Simulation summary

When PtAg2H2 (C2/m) is calculated with DFT (PBE), the average volume per atom is 12.1 Å3/atom. We ran r2SCAN+rVV10 on a 2D sheet of ZrSnS4 (P2/m) (1 layer) (remark: doubtful: it includes the strain energy of another functional's geometry) and found that its heat of formation is -1.09 eV atom⁻¹.